Calculated properties

HSE06 (partly with r2SCAN force constants) + T-matrix run on cubic BAs (space group F-43m), substitutional Cl on the As site, neutral, 2 unpaired electrons (remark: not checked against measurements; leaves out scattering by the defect's spin or reorientation; from a small supercell, whose images affect the defect strongly) finished: lowest phonon scattering resonance frequency (sharp or broad) from phase-shift analysis = 3.6 THz
r2SCAN+rVV10//rev-vdW-DF2 run on the reaction Al(CH3)3* → Al(CH3)2* + CH3* on Al-terminated γ-TiAl(110) precovered with 17.5 F per nm², 1.37 nm² cell (remark: this method puts whole depositions too far uphill; the surface itself rearranges; an adsorbed state may be short-lived; the layer rearranges into a lower form than its reference; the layer has a lower arrangement that the search missed; the search may have missed a lower arrangement of the layer; may include a further rebuilding of the surface; the slab's lower magnetic state isn't used) finished: ΔE of reaction with adsorbates at infinite separation = -1.34 eV
G0W0@ωB97X-D3(BJ)//ωB97X-D3(BJ) run on gaseous AlH(nBu), name: butylhydridoaluminium (remark: not checked against measurements) finished: BE of occupied level 13 (levels counted from the highest, degeneracies grouped) = 19.0 eV, BE of occupied level 14 (levels counted from the highest, degeneracies grouped) = 21.0 eV, BE of occupied level 15 (levels counted from the highest, degeneracies grouped) = 23.2 eV, BE of occupied level 16 (levels counted from the highest, degeneracies grouped) = 25.4 eV
DD-PBE0 on r2SCAN+rVV10 geometries run on perovskite BaZrO3 with 2 Er for Zr and 1 O vacancy in 8 formula units, lowest arrangement found, stress-free, space group Pmm2 (remark: not checked against measurements; 4f levels left out) finished: calculated E_gap = 4.40 eV
PBE0-D3(BJ)/SMD//B3LYP-D4 with 12 explicit outer waters run on reaction of [Rh(NH3)3(H2O)3]³⁺ with NH3 in water to yield [Rh(NH3)4(H2O)2]³⁺ and H2O (remark: the same calculation in ωB97M-V/SMD missed its lab check; the method's mean absolute error on like measurements is 3.3 log units) finished: log stability constant (log₁₀ K) at 25 °C = 10.2
optB88-vdW//rev-vdW-DF2 run on Mo(CH2CHCHCH2) adsorbed on O-precovered Mo(110) with 8.0 O atoms per nm², 1.12 nm² cell (remark: the same calculation in rev-vdW-DF2 missed its lab check on clean surfaces; it binds differently on the clean surface) finished: adsorption energy penalty vs. the clean surface (positive = weaker binding) = 1.34 eV
B3LYP-D4/C-PCM run on second transition state in the aqueous cleavage of the Si-H bond of Si(OSiH3)(SiH3)2-H (a cluster model of silicon's native oxide) by F⁻ with NH4⁺, 3 further explicit waters, etchant at 1 mol/L, its parts already together, associative path; at this point: Si-H breaks and H transfer finished: Si–H_LG distance (LG: leaving group) = 1.966 Å, magnitude of the imaginary vibrational frequency = 552 cm^-1
ωB97M-V/C-PCM//B3LYP-D4 run on NH2O⁻-mediated Ge–Si bond scission in the SiGe model cluster GeH2(OH)-SiH3 in water, 3 further explicit waters, etchant at 1 mol/L, an alternative to the lowest path found, direct path with no adduct (remark: this method missed its lab check; rough, as a constrained structure stands in for a saddle; ωB97M-V's barriers for Ge and SiGe are far above those from measured etch rates) finished: Gibbs free energy of activation ΔG‡ at 25 °C for the greatest climb from the reactants or any previously reached minimum = 85.4 kJ mol⁻¹
DFT-r2SCAN run on non-crystalline In–Ga–Zn oxide with [In]:[Ga]:[Zn] = 1:1:2, metal with a share of the trapped electrons at interstitial H (charge -1; with two electrons trapped on metals) (remark: such values missed their lab check, which had only other elements; a learned potential made the glass; most sites may ionize in a larger cell; some sites aren't minima in HSE06; most sites include a lasting rearrangement of the glass; most sites are probably less stable than at charge +1) finished: unsigned ¹¹⁵In QCC (C_Q), avg. of the 5 sites with In–O CN of 5 = 175 MHz
r2SCAN+rVV10 run on amorphous SiO2 with 4.1 OH per nm², etch step (*O)2SiF2 + HF(g) → (*O)SiF3 + *OH (HF breaking the Si-O back bond), at a site where one Si atom starts bonded to F at 1.58, F at 1.58, O at 1.59, O at 1.61 Å, 1.45 nm² cell (remark: not checked against measurements; one patch of a glass that a learned potential made; one site of one small amorphous model; the surface is metastable, as it has a lower form) finished: adsorption energy E_ads prior to reaction, with negative values for exothermic adsorption = -0.64 eV
HSE06 on r2SCAN geometries run on amorphous InGaZnO4 cooled from the melt at 3 K/ps, O atom (neighbours Ga at 1.85 Å (which has 2 O), Zn at 2.00 Å (4 O), In at 2.20 Å (6 O), In at 2.36 Å (6 O); 3.06 Å from the defect) at an O vacancy holding one H (charge 0; as H on metal; the missing O was bonded to 2 In and 1 Ga; nearest metals Ga at 1.7 Å, In at 2.0 Å, In at 2.4 Å, Ga at 3.3 Å and Zn at 3.4 Å) (remark: a learned potential made the glass; it may ionize in a larger cell; this form is never the stable one in HSE06) finished: s-orbital spin population in the atom's PAW sphere = 0.006 electrons, p-orbital spin population in the atom's PAW sphere = 0.045 electrons
r2SCAN+rVV10 run on OH-terminated anatase TiO2(001) (4.7 terminal OH nm⁻²), C atom (bonded to 3 H and Si; one of 2 alike) of intact adsorbed SiMe2(NMe2)2, coverage 0.78 per nm² (remark: the real surface's full reconstruction is left out; at best metastable, as a reacted form is lower) finished: interatomic distance between bonded C and H atoms = 1.09 Å, interatomic distance between bonded C and Si atoms = 1.85 Å, vertical offset Δz from the highest non-H atom of the pre-adsorption surface = 1.6 Å
r2SCAN+rVV10 run on RuCp2 adsorbed on bare amorphous Al2O3, coverage 0.90 per nm², intact (remark: one small patch, and a learned potential made the glass; a bond of the surface opens) finished: sum of the net atomic Bader charges over the adsorbate = 0.10 e, adsorption-induced vacuum level shift = -2.30 eV
DD-RSH-CAM run on monoclinic As2Se3, substitutional C on the Se site, on the 4e site with 2 As neighbours at a mean 2.41 Å finished: shortest C–Se separation, defect charge +2 = 1.95 Å, C displacement from the ideal lattice site, charge state +2 = 1.89 Å
HSE06 on r2SCAN+rVV10 geometries run on rock salt GaN with Zn on 25% of the cation sites and W on 8.33% of the cation sites, stress-free, one quasi-random Ga32Zn12W4N48 cell (remark: not checked against measurements) finished: ΔEv relative to wurtzite (anion alignment) = -0.76 eV, CBM relative to wurtzite CBM (aligned at the anions) = 0.16 eV
HSE06 on r2SCAN+rVV10 geometries run on wurtzite AlN with Zn on 8.33% of the cation sites and Zr on 8.33% of the cation sites, (0001) film at +1% biaxial strain, one quasi-random Al40Zn4Zr4N48 cell, lowest unconstrained path found for polarization reversal in 48 formula units (remark: not checked against measurements) finished: activation barrier for ferroelectric switching = 78.2 meV per formula unit